{"formula": "ZnAg2Ca3", "sg": "C2/m", "case": "Li_{Ag} defect, 1 in every 8 substituted", "xc": "r²SCAN", "mean density of states in a window of roughly ±0.4 eV centred on E_F [states/eV per atom]": 0.691}